When Er on Al's site in wurtzite AlN in P63mc (neutral, averaged over directions) is calculated with PBEsol (partly with r²SCAN force constants) + T-matrix and Boltzmann transport (remark: the same calculation in r2SCAN missed its lab check), the phonon thermal conductivity at 300 K and a defect density of 1 × 10¹⁷ cm⁻³ is 309 W m⁻¹ K⁻¹, the phonon heat conductivity for 1 × 10¹⁸ defects per cubic centimetre at 300 K is 288 W m⁻¹ K⁻¹, the 300 K lattice thermal conductivity at a defect density of 1E19 cm-3 is 224 W m⁻¹ K⁻¹, the κ_latt(300 K) at a defect concentration of 1×10²⁰ cm⁻³ is 106 W m⁻¹ K⁻¹ and the lattice thermal conductivity at 300 K for a defect concentration of 1 × 10²¹ cm⁻³ is 27.6 W m⁻¹ K⁻¹.

We ran r²SCAN on a complex of an As vacancy and N at the As position in CuAu-I ordered InGaAs2 in P-4m2 (an ordered alloy, in the lowest form on its migration path) (remark: a rival form or path lies close; not checked against measurements) and found that its lowest principal value of the elastic dipole tensor for q = +1, E_F = E_VBM (positive = expansive) is -22.0 eV, its second-largest principal value of the elastic dipole tensor P_ij at q = +1 with the Fermi level at the valence band edge (positive sign for expansion) is -18.1 eV and its largest principal value of the elastic dipole tensor in charge state +1 with the Fermi level at the VBM (positive for lattice expansion) is -6.0 eV.

We ran harmonic transition-state theory on r²SCAN+rVV10//rev-vdW-DF2 on the reaction Ti(N(CH3)2)2(C2H5)Cl* + H* → Ti(N(CH3)2)2Cl* + C2H6* on Al-terminated γ-TiAl(110) (remark: the same calculation in rev-vdW-DF2 missed its lab check on barriers; the slab's lower magnetic state isn't used) and found that its log10 of the forward rate constant in site⁻¹ s⁻¹ at 200 °C and unit coverages is 0.9, its log10 of the forward rate constant in site⁻¹ s⁻¹ at 300 °C and unit coverages is 3.2, its log10 of the forward rate constant in site⁻¹ s⁻¹ at 400 °C and unit coverages is 4.8 and its log10 k_b (s⁻¹ per site, unit coverages) at 300 °C is -1.5.

We ran HSE06-D3(BJ)//r²SCAN+rVV10 on the reaction SiH4(g) + Cl* → H* + SiH3Cl(g) (exchange with a surface group; the two bonds swap partners) at a surface Si atom on Cl-terminated Si(001)-(2×1) (2.36 nm² cell) (remark: not checked against measurements) and found that its binding energy before reaction (negative if bound) is -0.18 eV, its ΔE_rxn from the separated reactants to the separated products is 0.03 eV and its reaction energy from separated reactants to adsorbed products, before desorption is 0.01 eV.

When layered hexagonal (held flat) AlN with Mg on 8.33% of the cation sites and Zr on 8.33% of the cation sites (stress-free, one quasi-random Al40Mg4Zr4N48 cell) is calculated with HSE06 on r²SCAN+rVV10 geometries (remark: this method missed its lab check), the theoretical band gap E_g (counting any defect levels) is 3.0 eV.

We ran RPBE//rev-vdW-DF2 on the reaction 3 Rh(acac)(CO)2(g) + 4 SiH4(g) → Rh3Si4(s) + 3 CH3CCH(g) + 3 CH2CO(g) + 6 CO(g) + 13/2 H2(g) + 3 H2O(g) (acac: acetylacetonate) (remark: this method missed its lab check, putting depositions too far uphill) and found that its electronic contribution to the reaction energy is 7.03 eV, its ΔG at 200 °C with each gas at 1 bar is -3.81 eV, its ΔG at 300 °C with each gas at 1 bar is -5.87 eV and its ΔG at 400 °C with each gas at 1 bar is -7.92 eV.

We ran r²SCAN on a complex of H at an interstitial site and P at the Si position in beta-silicon nitride in P63/m (net spin 0 μB at charge 0 and 1 μB at charge -1) (remark: it has rearranged away from the named sites; one charge is never the lowest (negative U); such energies were too low in their lab check) and found that its vertical absorption energy for exciting an electron from the defect at charge -1 to the conduction band is 3.15 eV and its vertical photoluminescence energy for hole capture at charge -1 is 1.84 eV.

When a Cl atom (bonded to Si, and to Ru of the surface) of intact adsorbed SiCl4 on Ru(0001)-(2×2) with 0.25 ML of O in hcp sites (coverage 0.99 per nm²) is calculated with RPBE ΔSCF on r²SCAN+rVV10 geometries (remark: not checked against measurements; at best metastable, as a reacted form is lower), the BE(Cl 2p3/2) + Φ(adsorbate-free surface) − BE(Cl 2p3/2, Cl bonded to Si in SiCl4 gas) is -1.39 eV.